Ca2Ir4Ga3Al in P-4m2, neutral Ca vacancy, 30-atom cell by DFT (r2SCAN) => density of states within about 0.4 eV of the Fermi energy 0.401 states/eV per atom
cubic RhGaSb in F4̄3m, #216 by PET-OMat-S (machine-learned potential) => polycrystalline shear modulus in the Voigt-Reuss-Hill approximation 27.86 GPa, Young's modulus (Voigt–Reuss–Hill average) 76.72 GPa, elastic stiffness coefficient c11 141.3 GPa, elastic stiffness coefficient c12 84.83 GPa, elastic stiffness coefficient c44 27.60 GPa, Voigt-Reuss-Hill Poisson ratio ν_VRH 0.377
monoclinic CaCu₈Zn₄ in C2/m, #12, In dopant on a Zn site, 1 in 8 by MACE-MPA-0 (machine-learned potential) => energy of substitution 0.56 eV
LaRhAsF in P4/nmm, (101) surface, 10.9 Å film by HISS => WF 3.67 eV
(110)-oriented tetragonal BaSr₄Ca surface in P4/mmm, #123, 10.0 Å film by r2SCAN+SOC (remark: doubtful: the cells may differ in a second way, such as a distortion that only some of them made, so their differences needn't come from the stated change) => WF 2.53 eV
rhombohedral ScAgTe₂ in R3m, #160 by mBEEF (remark: doubtful: it includes the strain energy of another functional's geometry) => formation energy per atom -0.94 eV atom⁻¹
trigonal ordered HfS₀.₅Te₁.₅ in P3̄m1, #164 by rev-vdW-DF2 => volume 28.8 Å³ per atom
TaNb₈, thin film exposing the (100) face, about 10 Å thick, with Hf for the outermost Nb by optPBE-vdW => WF 3.67 eV
monoclinic Cd₆S₂SeTe₃ in Cm, #8 by DFT (r2SCAN) => calculated energy band gap 0.82 eV
tetragonal Cu₂HgSnTe₄ in I4̄2m, #121, Ge dopant on a Sn site, 1 in 4 by DFT (LDA) (remark: doubtful: it includes the strain energy of another functional's geometry) => energy of substitution 0.29 eV
(100)-oriented monoclinic Ba₂ThAg₂Se₅ surface in C2/m, #12, 19.0 Å film by DFT (r2SCAN) => electron affinity (EA) 3.04 eV
(010)-oriented monoclinic monocalcium aluminate surface in P2₁/m, #11, 5.7 Å film by DFT (LDA) (remark: doubtful: it includes the strain energy of another functional's geometry) => surface energy γ 1.45 J/m^2
trigonal TiPt₄S₃Se₇ in P3m1, #156, neutral Se on the S site (site 3 of 3), 45-atom cell by HSE06+D3(BJ) (remark: doubtful: the average over energy may be far from the value at the Fermi level itself, and can even change the other way) => density of states within about 0.4 eV of the Fermi energy 0.120 states/eV per atom
orthorhombic silver tricyanomethanide in Ima2, #46, Pd dopant on an Ag site, 1 in 4 by rVV10 => total magnetic moment per cell 1 μB, maximum local spin moment 0.544 μB
tetragonal Fe₅Co₂Pt₂Ni in P4mm, #99 by DFT (r2SCAN) => net magnetization 2.08 μB/atom
Sr2ScIr4Ge3 in P-4m2 by hybrid DFT (HSE06) => density of states within about 0.4 eV of the Fermi energy 0.350 states/eV per atom
rhombohedral SrNi₂TeO₆ in R3, #146, neutral missing Ni atom (site 2 of 2), 40-atom cell, from the pure elements by DFT (r2SCAN) => formation enthalpy 2.42 eV
Sr8Pd5Au in I-4, neutral Au-on-Pd antisite (site 2 of 2), 28-atom cell, from the pure elements by DFT-PBEsol => formation enthalpy -0.34 eV
rhombohedral Ga₆AsSb₅ in R3, #146 by hybrid DFT (HSE06) => calculated width of the largest electronic gap close to E_F 0.501 eV, calculated energy separation between the highest filled and lowest empty states 0.501 eV
monoclinic In₆P₂AsSb₃ in Pm, #6, neutral Sb on the In site (site 1 of 6), 24-atom cell, from the pure elements by hybrid DFT (HSE06) (remark: doubtful: it includes the strain energy of another functional's geometry) => formation enthalpy 1.82 eV
tetragonal LaZrPd₆ in P4/mmm, #123, neutral Pd on the Zr site, 32-atom cell by DFT-PBEsol => density of states within about 0.4 eV of the Fermi energy 0.507 states/eV per atom
trigonal Al₃NP₂ in P3m1, #156, neutral missing Al atom (site 6 of 6), 48-atom cell, from the pure elements by TM (remark: doubtful: it includes the strain energy of another functional's geometry) => formation enthalpy 4.87 eV
trigonal zirconium monochloride in P3̄m1, #164, two-dimensional structure, 3 layers by rVV10 => cleavage energy 0.36 J/m^2
(001)-oriented monoclinic Mg₆Pt₅Ag surface in P2/m, #10, 13.7 Å film by HISS => calculated energy band gap 0.00 eV
tetragonal La₃PtTe₂ in I4/mmm, #139 by PET-OMat-S (machine-learned potential) => minimum optical phonon frequency ω_min at the Γ point (imaginary modes negative) 42.28 cm-1
hexagonal GdRu₃B₂ in P6/mmm, #191, N dopant on a B site, 1 in 12 by MACE-MPA-0 (machine-learned potential) => energy of substitution 0.73 eV
(0001)-oriented rhombohedral Ca₂Y₂Au₃ surface in R3̄m, #166, 16.3 Å film by DFT (r2SCAN) => nearest-neighbor distance averaged over all atoms 2.985 Å, film thickness t from the outermost nuclear positions 14.24 Å, closest atom–atom distance 2.920 Å
trigonal YZr₃Al₈ in P3m1, #156 by rev-vdW-DF2 => density of states within about 0.4 eV of the Fermi energy 0.417 states/eV per atom
rhombohedral potassium trifluorostannate(II) in R3̄, #148, (101̄1) face, 21.4 Å film by hybrid DFT (HSE06) => calculated energy band gap 4.69 eV
(110)-oriented monoclinic CsHgBrI₂ surface in P2₁/m, #11, 10.2 Å film by HISS => calculated lowest direct bandgap 4.025 eV
monoclinic Nb₅Rh in P2/m, #10 by DFT (r2SCAN) => volume 17.2 Å³ per atom
(110)-oriented cubic MgTaRu₂ surface in Fm3̄m, #225, 8.8 Å film by DFT (r2SCAN) => surface energy γ 2.41 J/m^2